Simulation summary

| formula | system | functional | Ba-L bond length (L bound through N) [Å] | Ba-L bond length (L bound through O) [Å] | IAO partial charge of the central Ba atom [e] | net atomic charge of the central barium atom by Bader partitioning [e] |
|---|---|---|---|---|---|---|
| gaseous Ba(acnac)2 | acnac: 4-methylamino-3-penten-2-onato | PBE0-D3(BJ) | 2.631 | 2.502 | 1.86 | 1.64 |